Calculated properties

Q: What does r2SCAN+rVV10 give for the reaction C(CH3)3* → H* + CH2C(CH3)2(g) (β-hydride elimination; the group's β H atom goes to the Ga atom that bore the alkyl) at two bonded surface atoms (Ga-C(CH3)3 and bare As) on GaAs (110) surface, otherwise clean (1.35 nm² cell) (remark: the surface rearranged as it relaxed)?
A: The length of the new H-Ga bond in the product is 1.55 Å.